Calculated properties

At the PBEsol level, a substitutional F impurity at the O site in indium gallium zinc oxide (ZnInGaO4) (No. 160) (ordered structural model, O site with 1 Ga and 3 Zn nearest neighbors, q = +1) (remark: its small supercell probably lowers the symmetry) shows an on-site force constant of F (softest direction) of 3.3 eV/Å², an on-site force constant of F (intermediate direction) of 5.5 eV/Å² and an on-site force constant of F (stiffest direction) of 5.5 eV/Å².